Computed values

PBEsol on HSE06 geometries predicts that the complex formed by a vanadium dopant on a Si site and a missing C atom in 4H-SiC (4H polytype, charge +1, spin 1, on the hexagonal site of C and the hexagonal site of Si, about C3v symmetry, nucleus: V with 3 C at 2.01 to 2.02 Å, part of the defect and with the most spin) (remark: not checked against measurements) has a ⁵¹V quadrupolar coupling constant of -2.58 MHz.
DD-PBE0 on HSE06 geometries gives a vanadium dopant on a Zr site in monoclinic ZrO2 (charge -1, spin 1, about C1 symmetry, nucleus: V with 7 O at 2.02 to 2.33 Å, part of the defect and with the most spin) (remark: not checked against measurements) a ⁵¹V quadrupolar coupling constant of -4.98 MHz.